DFT results

aluminum nitride (AlN), aluminum on the nitrogen site (AlN), charge +1, spin 3/2, about C3v symmetry, nucleus: Al with 4 Al at 2.37 to 2.39 Å, part of the defect and with the most spin by DD-PBE0 on HSE06 geometries (remark: the isotropic part lacks core polarization) -> a_iso(²⁷Al) 63.3 MHz, axial hyperfine coupling constant b of ²⁷Al with A∥ = a + 2b -0.67 MHz